r2SCAN+rVV10 run on P-6m2 molybdenum phosphide (10-10) on top of Pnma beryllium aluminate (010) finished: shortest distance across = 1.68 Å, interface dipole = 1.38 eV
r2SCAN+rVV10 run on I4/mmm TiAl3(112) on Pca21 HfO2(110), fit 2 finished: shortest distance across = 1.89 Å, interface dipole = 1.48 eV
r2SCAN+rVV10 run on Fm-3m silver(111) on top of Fm-3m sodium oxide (111) finished: shortest distance across = 2.91 Å, interface dipole = 1.86 eV
r2SCAN+rVV10 run on Pmmn Ag3Sn(001) on top of Fm-3m magnesium oxide (100) finished: shortest distance across = 2.48 Å, interface dipole = 1.30 eV
r2SCAN+rVV10 run on I4/mmm TiAl3(112) on R3m GeTe(11-20), fit 2 finished: shortest distance across = 2.50 Å, interface dipole = -0.471 eV
r2SCAN+rVV10 run on Pm-3m scandium trialuminide (110) on top of C2/m AlWO4(20-1) finished: shortest distance across = 1.86 Å, interface dipole = -1.89 eV
r2SCAN+rVV10 run on Fm-3m silver(111) on top of P4_32_12 silica(001), coincidence cell 2 finished: shortest distance across = 2.22 Å
r2SCAN+rVV10 run on Cmcm zirconium disilicide (001) on top of C2/c SrGa4O7(100), coincidence cell 2 finished: shortest distance across = 1.82 Å, interface dipole = -0.833 eV
r2SCAN+rVV10 run on Pnma lanthanum borate (100) on top of P3_221 silica(10-10) finished: shortest distance across = 1.63 Å
r2SCAN+rVV10 run on Fm-3m zirconium dodecaboride (110) on top of R-3m thallium antimony telluride (10-14), coincidence cell 3 finished: shortest distance across = 2.19 Å
r2SCAN+rVV10 run on Fm-3m Al(111) on P-3m1 TiS2(0001) finished: shortest distance across = 2.41 Å, interface dipole = -1.77 eV
r2SCAN+rVV10 run on Pnnm NiSb2(010) on Pc Ag2ZnSiS4(010) finished: shortest distance across = 2.57 Å, interface dipole = -0.547 eV
r2SCAN+rVV10 run on Fm-3m titanium nitride (100) on top of Fm-3m potassium bromide (100) finished: shortest distance across = 3.11 Å, interface dipole = 0.561 eV
r2SCAN+rVV10 run on P4/nmm TaMoN(001) on I-4 ZnGa2Te4(100) finished: shortest distance across = 2.83 Å, interface dipole = -2.84 eV
r2SCAN+rVV10 run on Fm-3m triiron aluminide (110) on top of Fd-3m cobalt aluminate (110) finished: shortest distance across = 1.93 Å, interface dipole = 0.175 eV
r2SCAN+rVV10 run on P4/mmm CoPt(101) on top of P6_3/mmc SrAgP(10-10) finished: shortest distance across = 2.29 Å, interface dipole = 1.46 eV
r2SCAN+rVV10 run on P6/mmm SrPd5(10-10) on top of R-3m potassium lanthanum sulfide (0001) finished: shortest distance across = 3.09 Å, interface dipole = 2.58 eV
r2SCAN+rVV10 run on P4_2/nmc Nb4O5(100) on top of Fd-3m carbon(111) finished: shortest distance across = 2.13 Å
r2SCAN+rVV10 run on P63/mmc Hf(0001) on R-3c Al2O3(0001) finished: shortest distance across = 2.23 Å, interface dipole = 1.46 eV
r2SCAN+rVV10 run on P4/mmm platinum manganese (101) on top of P2_12_12_1 barium germanate (001) finished: shortest distance across = 2.19 Å, interface dipole = 3.59 eV
r2SCAN+rVV10 run on P63/mmc NiAs(10-10) on Pcca BiGaO3(001) finished: shortest distance across = 1.82 Å, interface dipole = 0.614 eV
r2SCAN+rVV10 run on P4/mmm FePt(100) on Pnma GdGaO3(100), fit 3 finished: shortest distance across = 2.01 Å, interface dipole = -0.260 eV
r2SCAN+rVV10 run on P6_3/mmc Ti2AlN(0001) on top of F-43m zinc selenide (111)B, coincidence cell 2 finished: shortest distance across = 2.48 Å, interface dipole = -0.315 eV
r2SCAN+rVV10 run on Pm-3m HoMg(100) on I-42d CaGeN2(001) finished: shortest distance across = 2.19 Å, interface dipole = 0.487 eV
r2SCAN+rVV10 run on Fm-3m Co2FeSi(111) on top of I-42m Ag2BaGeS4(100) finished: shortest distance across = 2.23 Å, interface dipole = -0.327 eV
r2SCAN+rVV10 run on P6_3/mmc magnesium(10-11) on top of Fddd silver sulfate (011) finished: shortest distance across = 2.01 Å, interface dipole = -0.230 eV
r2SCAN+rVV10 run on P6_3/mmc titanium(0001) on top of Pna2_1 beryllium silicon nitride (010), coincidence cell 4 finished: shortest distance across = 2.15 Å, interface dipole = 0.867 eV
r2SCAN+rVV10 run on Fm-3m aluminum(100) on top of Fm-3m lithium fluoride (100) finished: shortest distance across = 3.09 Å, interface dipole = 0.705 eV
r2SCAN+rVV10 run on Pm-3m YAg(100) on top of Pm-3m lead titanate (100) finished: shortest distance across = 2.26 Å, interface dipole = -0.133 eV
r2SCAN+rVV10 run on I4/mmm K2MgH4(001) on top of Fd-3m germanium(100) finished: shortest distance across = 1.84 Å, interface dipole = -4.07 eV
r2SCAN+rVV10 run on P-6m2 tungsten mononitride (0001) on top of P6_3/mmc BaAgSb(0001) finished: shortest distance across = 2.63 Å, interface dipole = 5.66 eV
r2SCAN+rVV10 run on I4/mmm In(101) on P63/mmc WS2(0001) finished: shortest distance across = 3.14 Å, interface dipole = -0.435 eV